With r2SCAN+rVV10, we obtain for rhombohedral Al3AsO6 (space group #148) a ρ of 4.01 g/cm³, a decomposition energy ΔEd (compound minus competing phases) of 17 meV atom⁻¹ and a cohesive energy Ec of 5.98 eV/atom.
Calculations on orthorhombic Li2BeGeO4 (space group #31) with DFT (r2SCAN) yield a ρ of 3.59 g/cm³ and a cohesive energy Ec of 5.12 eV/atom.
Calculations on monoclinic Na2LiNbF6 (space group #14) with DFT (r2SCAN) yield a ρ of 3.58 g/cm³, a decomposition energy ΔEd (compound minus competing phases) of 82 meV atom⁻¹ and a cohesive energy Ec of 4.56 eV/atom.
Calculations on orthorhombic TaReTe4 (space group #51) with DFT-PBE yield a ρ of 8.44 g/cm³ and a cohesive energy Ec of 4.48 eV/atom.
With DFT (r2SCAN), we obtain for orthorhombic antiperovskite Ba3SiO a ρ of 4.90 g/cm³, a decomposition energy ΔEd (compound minus competing phases) of -28 meV atom⁻¹ and a cohesive energy Ec of 4.13 eV/atom.
With r2SCAN+D4, we obtain for monoclinic TaXeF7 (space group #4) a ρ of 4.28 g/cm³.
Calculations on monoclinic Ag2Co2SnSe5 (space group #5) with DFT (r2SCAN) yield a ρ of 5.69 g/cm³, a decomposition energy ΔEd (compound minus competing phases) of 10 meV atom⁻¹ and a cohesive energy Ec of 3.41 eV/atom.
With r2SCAN+rVV10, we obtain for tetragonal TlBa2TaO6 (space group #87) a ρ of 8.49 g/cm³ and a cohesive energy Ec of 5.97 eV/atom.
Calculations on tetragonal La2WO6 (space group #121) with DFT-PBE yield a ρ of 6.08 g/cm³, a decomposition energy ΔEd (compound minus competing phases) of 74 meV atom⁻¹ and a cohesive energy Ec of 6.91 eV/atom.
With r2SCAN+D4, we obtain for triclinic C3HS5Br (space group #1) a ρ of 2.41 g/cm³ and a decomposition energy ΔEd (compound minus competing phases) of 223 meV atom⁻¹.
With DFT (r2SCAN), we obtain for LiLaGeO4 (space group I-4) a ρ of 5.16 g/cm³ and a cohesive energy Ec of 5.62 eV/atom.
With DFT-PBE, we obtain for tetragonal BaCo2Ru2B4 (space group #81) a ρ of 7.55 g/cm³, a decomposition energy ΔEd (compound minus competing phases) of 84 meV atom⁻¹, a cohesive energy Ec of 5.84 eV/atom and a density of states at the Fermi energy of 0.21 per eV per atom.
With r2SCAN+U, we obtain for monoclinic Na2FeO3 (space group #12) a ρ of 3.84 g/cm³.
Calculations on BaFeBO4 (space group P31c) with r2SCAN+U yield a ρ of 4.74 g/cm³.
Calculations on cubic ZnSe (space group #225) with DFT (r2SCAN) yield a ρ of 6.38 g/cm³, a cohesive energy Ec of 2.53 eV/atom and a density of states at the Fermi energy of 0.23 per eV per atom. Measurements on ZnSe (cubic, F-43m) find a density of 5.264 g/cm³ (single crystal, 300 K). Measurements on ZnSe (zincblende, F-43m) find a cohesive energy of 2.7 eV per atom.
With DFT-PBE, we obtain for molybdomenite (PbSeO3) a ρ of 6.56 g/cm³, a decomposition energy ΔEd (compound minus competing phases) of -49 meV atom⁻¹ and a cohesive energy Ec of 4.01 eV/atom. Experiment gives it a density of 7 g/cm³ (monoclinic, 298 K).
With DFT-PBE, we obtain for MgMnO3 ilmenite a ρ of 4.27 g/cm³, a decomposition energy ΔEd (compound minus competing phases) of -2 meV atom⁻¹ and a cohesive energy Ec of 5.09 eV/atom.
With r2SCAN+U, we obtain for tetragonal MnSn2O6 (space group #136) a ρ of 6.43 g/cm³ and a decomposition energy ΔEd (compound minus competing phases) of 35 meV atom⁻¹.
With r2SCAN+rVV10, we obtain for Cu2V4O11 (space group C2/m) a ρ of 4.60 g/cm³, a decomposition energy ΔEd (compound minus competing phases) of 35 meV atom⁻¹, a cohesive energy Ec of 5.65 eV/atom and a density of states at the Fermi energy of 0.07 per eV per atom.
Calculations on monoclinic KTlCl4 (space group #14) with DFT (r2SCAN) yield a ρ of 3.47 g/cm³, a decomposition energy ΔEd (compound minus competing phases) of 33 meV atom⁻¹ and a cohesive energy Ec of 2.69 eV/atom.
Calculations on orthorhombic SrCaY2O5 (space group #63) with DFT (r2SCAN) yield a ρ of 4.82 g/cm³, a decomposition energy ΔEd (compound minus competing phases) of 25 meV atom⁻¹ and a cohesive energy Ec of 6.44 eV/atom.
With r2SCAN+U, we obtain for tetragonal Ba2FeCrO8 (space group #82) a ρ of 4.54 g/cm³ and a decomposition energy ΔEd (compound minus competing phases) of 96 meV atom⁻¹.
With DFT (r2SCAN), we obtain for cubic EuY2O4 (space group #227) a ρ of 5.67 g/cm³, a decomposition energy ΔEd (compound minus competing phases) of 25 meV atom⁻¹ and a cohesive energy Ec of 6.72 eV/atom.
With r2SCAN+rVV10, we obtain for tetragonal KMnSb (space group #129) a ρ of 4.13 g/cm³, a decomposition energy ΔEd (compound minus competing phases) of -165 meV atom⁻¹ and a cohesive energy Ec of 2.94 eV/atom.
Calculations on tetragonal Ho2NiPt7 (space group #139) with DFT (r2SCAN) yield a ρ of 17.94 g/cm³, a decomposition energy ΔEd (compound minus competing phases) of 23 meV atom⁻¹ and a density of states at the Fermi energy of 0.72 per eV per atom.
With DFT (r2SCAN), we obtain for cubic Rb2KCuF6 (space group #225) a ρ of 3.84 g/cm³ and a cohesive energy Ec of 3.73 eV/atom.
Calculations on rhombohedral KRuO3 (space group #167) with DFT (r2SCAN) yield a ρ of 4.30 g/cm³, a decomposition energy ΔEd (compound minus competing phases) of 13 meV atom⁻¹ and a cohesive energy Ec of 4.53 eV/atom.
With DFT (r2SCAN), we obtain for orthorhombic Cu2MnFeS4 (space group #31) a ρ of 4.07 g/cm³, a cohesive energy Ec of 4.02 eV/atom and a density of states at the Fermi energy of 0.352 per eV per atom.
Calculations on tetragonal GdPd5PtBi (space group #123) with DFT (r2SCAN) yield a ρ of 13.08 g/cm³, a decomposition energy ΔEd (compound minus competing phases) of 60 meV atom⁻¹, a cohesive energy Ec of 4.58 eV/atom and a density of states at the Fermi energy of 0.25 per eV per atom.
Calculations on KLuO2 (space group R-3m) with DFT (r2SCAN) yield a ρ of 6.67 g/cm³, a decomposition energy ΔEd (compound minus competing phases) of -169 meV atom⁻¹ and a cohesive energy Ec of 5.70 eV/atom.
With DFT (r2SCAN), we obtain for BaGdCuTe2Se (space group Cmcm) a ρ of 6.47 g/cm³, a decomposition energy ΔEd (compound minus competing phases) of 1 meV atom⁻¹ and a cohesive energy Ec of 4.42 eV/atom.
Calculations on monoclinic Cs2Os2O9 (space group #8) with DFT (r2SCAN) yield a ρ of 5.01 g/cm³ and a cohesive energy Ec of 4.64 eV/atom.